First-principles data

Task: estimate the HSEsol result for WAl5 [R32].
Answer: DOS within ~0.2 eV of E_F 0.253 states/eV per atom

Task: estimate the PBEsol result for Fe5Co2Ni [Cmm2] (+1% uniaxial strain along [100]).
Answer: DOS within ~0.2 eV of E_F 1.158 states/eV per atom, spin polarization near the Fermi level -33.66 %, largest local spin magnetic moment μ_spin 2.395 Bohr magnetons, strain energy 0.287 meV per atom and uniaxial stress (tension positive) 0.800 GPa